First-principles data

Formula, Symmetry, Theory, Total (electronic + ionic) dielectric constant, lab value
TiSiO4, #216, GGA-PBE, 5.0, "Ti0.5Si0.5O2 (alloy): static permittivity = 23 (sol-gel film calcined at 600 C, 0.5 kHz to 13 MHz, approximate)"